Computed values

[r2SCAN+rVV10] Si-face 4H-SiC(0001) with 1 ML of H in on-top sites, surface Si atom (bonded to 3 C, and to Hf of the adsorbate; 0.1 Å above the adsorbate-free surface's top heavy atom) beside the adsorbed product of the step Si-H* + HfCl4 → Si-HfCl3* + HCl, coverage 1.02 per nm² (remark: the product may have lower forms): shortest bond length Si-C = 1.91 Å, longest bond length Si-C = 1.93 Å, bond length Si-Hf (to the adsorbate) = 2.89 Å
[r2SCAN+rVV10] bare cubic TaN(100), distorted, Si atom (in C3H9Si; bonded to 3 C, and to N of the surface) of reacted SiHMe3 (split into C3H9Si (on N) and H (on Ta)), coverage 0.65 per nm² (remark: the thin slab distorts; the surface is metastable, as it has a lower form; other products may be lower): shortest bond length Si-C = 1.87 Å, longest bond length Si-C = 1.89 Å, bond length Si-N (to the surface) = 1.78 Å, height above the adsorbate-free surface's top heavy atom = 2.1 Å